r2SCAN+rVV10 with HSE06 band edges predicts that the point defect Va_O in α-V2O5 (Wyckoff site 4e at 0.25, 0.1, 0.49, growth conditions giving the lowest defect formation energy) (remark: further charges may be stable) has a formation energy (charge +2, Fermi level at VBM) of -3.96 eV and a formation energy (charge +1, Fermi level at VBM) of -1.49 eV.